{"compound": "potassium lead plutonium oxide K₄PbPu₃O₁₂", "space_group": "R-3, no. 148", "method": "r2SCAN+U", "magnitude of the Pu spin magnetic moment with spin-orbit coupling [μB]": 1.78}
{"compound": "double perovskite CoMnNd₂O₆", "method": "r2SCAN+U shifted to the HSE06 gap", "refractive index (589 nm, 49° from c)": 2.58, "RI at 589 nm (vibration direction 14° from a)": 2.60, "n (E ∥ b, λ = 589 nm)": 2.61}
{"compound": "sodium palladium platinum oxide Na₂PdPtO₄", "space_group": "P2/m, no. 10", "method": "r2SCAN shifted to the HSE06 gap", "RI at 589 nm (vibration direction 25° from a)": 2.11, "n (E ∥ b, λ = 589 nm)": 2.51, "refractive index (589 nm, 51° from c)": 2.64}
{"compound": "tin telluride SnTe₂", "space_group": "P-3m1, no. 164", "method": "r2SCAN+rVV10", "single-crystal elastic constant C11 [GPa]": 73.8, "single-crystal elastic constant C12 [GPa]": 28.0, "single-crystal elastic constant C13 [GPa]": 19.5, "single-crystal elastic constant C33 [GPa]": 17.1, "single-crystal elastic constant C44 [GPa]": 6.9, "single-crystal elastic constant C14 [GPa]": -3.0}
{"compound": "Ge3As2P", "space_group": "C2/m", "method": "r2SCAN+rVV10", "V/N [Å3/atom]": 23.0}
{"compound": "ScMg₄Ga₅ intermetallic", "space_group": "P4/mmm, no. 123", "method": "DFT (r2SCAN)", "real dielectric function ε1(633 nm)": -19, "imaginary part of the relative permittivity at 633 nm": 16}
{"compound": "Sc₄CuIn₃ intermetallic", "space_group": "P4/mmm, no. 123", "method": "DFT (r2SCAN)", "calculated band gap [eV]": 0.00}
{"compound": "Rb2CrO4", "space_group": "Pnma", "method": "DFT (r2SCAN)", "mean Bader basin volume V_Bader of Rb [Å³]": 25.3, "mean Bader basin volume V_Bader of Cr [Å³]": 7.1, "mean Bader basin volume V_Bader of O [Å³]": 18.0}